Simulation summary

compound  case  method  remark  result
amorphous HfO2 with 6.7 OH per nm²  reaction HfCl4 → HfCl3* + Cl* at a full inhibitor layer of trimethoxy(propyl)silane (bound by Si(nPr)(OMe)3 + H* → SiC5H13O2* + CH4O; 2.5 per nm²), 1.19 nm² cell, gas at 10 Pa  transition-state theory on r²SCAN+rVV10  not checked against measurements; from a constrained structure, not a true saddle; in the adsorbed product the ligand only bridges to the surface; one patch of a glass that a learned potential made; the product can fall back, so it assumes a further step that takes 1 s; the top may be a constrained point on the way into the layer; with estimated vibrations  lg(r$_{net}$ / s⁻¹) per site, competing pathways excluded, T = 150 °C 1.5; lg(r$_{net}$ / s⁻¹) per site, competing pathways excluded, T = 250 °C -1.3; lg(r$_{net}$ / s⁻¹) per site, competing pathways excluded, T = 350 °C -3.2
α-cristobalite SiO$_{2}$(101) slab terminated by single silanols at a coverage of 4.9 nm⁻²  reaction O-H* + RuO4 → O-RuO3(OH)*, A = 1.63 nm², P = 10 Pa  transition-state theory on rev-vdW-DF2//r²SCAN+rVV10  this method missed its lab check on sticking probabilities; the product can fall back, so it assumes a further step that takes 1 s  lg(r$_{net}$ / s⁻¹) per site, competing pathways excluded, T = 150 °C -20.6; lg(r$_{net}$ / s⁻¹) per site, competing pathways excluded, T = 250 °C -19.1; lg(r$_{net}$ / s⁻¹) per site, competing pathways excluded, T = 350 °C -18.0; lg(r$_{net}$ / s⁻¹) per site, competing pathways excluded, T = 450 °C -17.2
bare Ru(0001) slab  reaction HfCp(NMe2)3 → C11H22HfN3* + H* (by C-H scission; HfCp(NMe2)3 = (cyclopentadienyl)tris(dimethylamido)hafnium) at a full inhibitor layer of 3-hexyne (bound by hexyne → C6H9* + ½ H2; 3.2 per nm²), less one molecule per cell,, A = 1.57 nm², P = 10 Pa  transition-state theory on rev-vdW-DF2//r²SCAN+rVV10  not checked against measurements; assumes that the H is carried off; with estimated vibrations  lg(r$_{net}$ / s⁻¹) per site, competing pathways excluded, T = 150 °C -11.3; lg(r$_{net}$ / s⁻¹) per site, competing pathways excluded, T = 250 °C -10.5; lg(r$_{net}$ / s⁻¹) per site, competing pathways excluded, T = 350 °C -9.9
bare Cu(111) slab  reaction Ru(EtCp)2 → C14H17Ru* + H* (by C-H scission; Ru(EtCp)2 = bis(ethylcyclopentadienyl)ruthenium) at a full inhibitor layer of 3-hexyne (bound by hexyne → C6H9* + ½ H2; 2.7 per nm²), A = 1.48 nm², P = 10 Pa  transition-state theory on r²SCAN+rVV10  not checked against measurements; an unconfirmed saddle; assumes that the H is carried off; the inhibitors move aside, over an unknown barrier; with estimated vibrations  lg(r$_{net}$ / s⁻¹) per site, competing pathways excluded, T = 150 °C -12.4; lg(r$_{net}$ / s⁻¹) per site, competing pathways excluded, T = 250 °C -10.1; lg(r$_{net}$ / s⁻¹) per site, competing pathways excluded, T = 350 °C -8.6
native oxide of tungsten, modeled as amorphous WO$_{3}$ with 4.1 OH per nm²  reaction [C4H9O3P]H* + Ru(EtCp)2 → [C4H9O3P]Ru(EtCp)* + EtCpH (Ru(EtCp)2 = bis(ethylcyclopentadienyl)ruthenium) at a full inhibitor layer of butylphosphonic acid (bound by BuPO3H2 + OH* → PC4H10O3* + H2O; 1.4 per nm²), less one molecule per cell,, A = 1.46 nm², P = 10 Pa  transition-state theory on r²SCAN+rVV10  not checked against measurements; one patch of a glass that a learned potential made; the product can fall back, so it assumes a further step that takes 1 s; with estimated vibrations  lg(r$_{net}$ / s⁻¹) per site, competing pathways excluded, T = 150 °C -15.7; lg(r$_{net}$ / s⁻¹) per site, competing pathways excluded, T = 250 °C -13.6; lg(r$_{net}$ / s⁻¹) per site, competing pathways excluded, T = 350 °C -10.7
a-TiO$_{2}$ slab with 4.1 surface OH per nm²  reaction [C4H9S]* + TiCl4 → Cl* + [C4H9S]TiCl3 at a full inhibitor layer of butanethiol (bound by BuSH + OH* → C4H9S* + H2O; 2.7 per nm²), A = 1.46 nm², P = 10 Pa  transition-state theory on rev-vdW-DF2//r²SCAN+rVV10  not checked against measurements; in the adsorbed product the ligand only bridges to the surface; no saddle was found; one patch of a glass that a learned potential made; the products lie above the transition state; with estimated vibrations  lg(r$_{net}$ / s⁻¹) per site, competing pathways excluded, T = 150 °C 0.6; lg(r$_{net}$ / s⁻¹) per site, competing pathways excluded, T = 250 °C 3.7; lg(r$_{net}$ / s⁻¹) per site, competing pathways excluded, T = 350 °C 4.0
bare Co(0001) slab  reaction [C2H3O2]* + Ru(tmm)(CO)3 → [C2H3O2]Ru(tmm)(CO)2* + CO (Ru(tmm)(CO)3 = tricarbonyl(trimethylenemethane)ruthenium) at a full inhibitor layer of acetic acid (bound by AcOH → C2H3O2* + ½ H2; 6.8 per nm²), less one molecule per cell,, A = 1.47 nm², P = 10 Pa  transition-state theory on r²SCAN+rVV10  not checked against measurements; an upper limit; from a constrained structure, not a true saddle; the final products' energy is unknown; the true top may be higher; with estimated vibrations  lg(r$_{net}$ / s⁻¹) per site, competing pathways excluded, T = 150 °C -17.6; lg(r$_{net}$ / s⁻¹) per site, competing pathways excluded, T = 250 °C -14.6; lg(r$_{net}$ / s⁻¹) per site, competing pathways excluded, T = 350 °C -12.4
Si(100)-(2×1) with two H per dimer, one on each dimer atom  reaction SnCl4 → SnCl3* + Cl*, A = 1.18 nm², P = 10 Pa  transition-state theory on r²SCAN+rVV10  this method missed its lab check on sticking probabilities; with estimated vibrations  lg(r$_{net}$ / s⁻¹) per site, competing pathways excluded, T = 150 °C -16.7; lg(r$_{net}$ / s⁻¹) per site, competing pathways excluded, T = 250 °C -13.5; lg(r$_{net}$ / s⁻¹) per site, competing pathways excluded, T = 350 °C -11.2; lg(r$_{net}$ / s⁻¹) per site, competing pathways excluded, T = 450 °C -9.6
a-Si$_{3}$N$_{4}$ slab terminated by NH$_{2}$ (4.3 nm⁻²) and NH (4.3 nm⁻²)  reaction N-H* + Hf(NMe2)4 → N-Hf(NMe2)3* + HNMe2 (Hf(NMe2)4 = tetrakis(dimethylamido)hafnium) at a full inhibitor layer of hexafluoroacetylacetone (enol) (bound by Hhfac + NH2* → C5HO2F6* + NH3; 1.7 per nm²), A = 1.16 nm², P = 10 Pa  transition-state theory on optB88-vdW//r²SCAN+rVV10  not checked against measurements; its edge-sharing tetrahedra may be unusually reactive; one patch of a glass that a learned potential made; the slab has a lower form; with estimated vibrations  lg(r$_{net}$ / s⁻¹) per site, competing pathways excluded, T = 150 °C -20.1; lg(r$_{net}$ / s⁻¹) per site, competing pathways excluded, T = 250 °C -17.5; lg(r$_{net}$ / s⁻¹) per site, competing pathways excluded, T = 350 °C -15.8
a-Al$_{2}$O$_{3}$ slab with 7.2 surface OH per nm²  reaction WOCl4 → WOCl3* + Cl* (with one of the surface's O pulled off it and onto the W in the product's settled form), A = 1.11 nm², P = 10 Pa  transition-state theory on rev-vdW-DF2//r²SCAN+rVV10  this method missed its lab check on sticking probabilities; a higher saddle may lie on the way; includes a surface proton's move; one patch of a glass that a learned potential made; other bonds change too; the product can fall back, so it assumes a further step that takes 1 s; the slab has a lower form; with estimated vibrations  lg(r$_{net}$ / s⁻¹) per site, competing pathways excluded, T = 150 °C 4.1; lg(r$_{net}$ / s⁻¹) per site, competing pathways excluded, T = 250 °C 2.6; lg(r$_{net}$ / s⁻¹) per site, competing pathways excluded, T = 350 °C -0.2; lg(r$_{net}$ / s⁻¹) per site, competing pathways excluded, T = 450 °C -2.2
bare W(110)  reaction Hf(NMe2)4 → Hf(NMe2)3* + NMe2* (Hf(NMe2)4 = tetrakis(dimethylamido)hafnium) at a full inhibitor layer of hexanethiol (bound by HexSH → C6H13S* + ½ H2; 6.1 per nm²), 1.48 nm² cell, gas at 10 Pa  transition-state theory on r²SCAN+rVV10  not checked against measurements; from a constrained structure, not a true saddle; the final products' energy is unknown; the inhibitors move aside, over an unknown barrier; with estimated vibrations  lg(r$_{net}$ / s⁻¹) per site, competing pathways excluded, T = 150 °C -151.1; lg(r$_{net}$ / s⁻¹) per site, competing pathways excluded, T = 250 °C -123.6; lg(r$_{net}$ / s⁻¹) per site, competing pathways excluded, T = 350 °C -104.9
amorphous Si2N2O with 1.7 NH2, 3.4 OH and 3.4 NH per nm²  reaction NH2* + BuSH → SBu* + NH3 (BuSH = butanethiol), 1.18 nm² cell, gas at 10 Pa  transition-state theory on optB88-vdW//r²SCAN+rVV10  r2SCAN+rVV10 missed its lab check on sticking probabilities; its edge-sharing tetrahedra may be unusually reactive; one patch of a glass that a learned potential made; the slab has a lower form  lg(r$_{net}$ / s⁻¹) per site, competing pathways excluded, T = 150 °C -6.5; lg(r$_{net}$ / s⁻¹) per site, competing pathways excluded, T = 250 °C -5.5; lg(r$_{net}$ / s⁻¹) per site, competing pathways excluded, T = 350 °C -4.8; lg(r$_{net}$ / s⁻¹) per site, competing pathways excluded, T = 450 °C -4.3
bare TiN(100)  reaction C2H3O2* → CH3* + CO2 at a full inhibitor layer of acetic acid (bound by AcOH → C2H3O2* + ½ H2; 5.6 per nm²), 1.78 nm² cell  transition-state theory on r²SCAN+rVV10  this method missed its lab check on layers' densities and losses; a higher saddle may lie on the way; faster ways of decomposing weren't searched; with estimated vibrations  lg(r$_{net}$ / s⁻¹) per site, competing pathways excluded, T = 150 °C -17.5; lg(r$_{net}$ / s⁻¹) per site, competing pathways excluded, T = 250 °C -11.5; lg(r$_{net}$ / s⁻¹) per site, competing pathways excluded, T = 350 °C -7.5; lg(r$_{net}$ / s⁻¹) per site, competing pathways excluded, T = 450 °C -4.6
clean (100) surface of Si$_{0.5}$Ge$_{0.5}$ with p(2×2) ordering of buckled dimers  reaction SiHCl3 → SiHCl2* + Cl*, A = 1.22 nm², P = 10 Pa  transition-state theory on r²SCAN+rVV10  this method missed its lab check on sticking probabilities; a lower path may exist; one random arrangement of the alloy  lg(r$_{net}$ / s⁻¹) per site, competing pathways excluded, T = 150 °C 0.9; lg(r$_{net}$ / s⁻¹) per site, competing pathways excluded, T = 250 °C 0.7; lg(r$_{net}$ / s⁻¹) per site, competing pathways excluded, T = 350 °C 0.6; lg(r$_{net}$ / s⁻¹) per site, competing pathways excluded, T = 450 °C 0.5
a-Ta$_{2}$O$_{5}$ slab with 4.7 surface OH per nm²  reaction HfCp2Cl2 → Hf(C5H5)2Cl* + Cl* (HfCp2Cl2 = dichlorobis(cyclopentadienyl)hafnium), A = 1.27 nm², P = 10 Pa  transition-state theory on HSE06-D3(BJ)//r²SCAN+rVV10  r2SCAN+rVV10 missed its lab check on sticking probabilities; one patch of a glass that a learned potential made; the product can fall back, so it assumes a further step that takes 1 s; the slab has a lower form  lg(r$_{net}$ / s⁻¹) per site, competing pathways excluded, T = 150 °C -2.8; lg(r$_{net}$ / s⁻¹) per site, competing pathways excluded, T = 250 °C -2.4; lg(r$_{net}$ / s⁻¹) per site, competing pathways excluded, T = 350 °C -3.1; lg(r$_{net}$ / s⁻¹) per site, competing pathways excluded, T = 450 °C -4.6
hydroxylated monoclinic ZrO2(-111), with 4.5 bridging OH per nm²  reaction O-H* + Ru(EtCp)2 → O-Ru(EtCp)* + EtCpH (Ru(EtCp)2 = bis(ethylcyclopentadienyl)ruthenium) at a full inhibitor layer of ethanol (bound by EtOH + OH* → C2H5O* + H2O; 4.5 per nm²), less one molecule per cell,, 1.33 nm² cell, gas at 10 Pa  transition-state theory on rev-vdW-DF2//r²SCAN+rVV10  not checked against measurements; with estimated vibrations  lg(r$_{net}$ / s⁻¹) per site, competing pathways excluded, T = 150 °C -21.6; lg(r$_{net}$ / s⁻¹) per site, competing pathways excluded, T = 250 °C -17.8; lg(r$_{net}$ / s⁻¹) per site, competing pathways excluded, T = 350 °C -15.2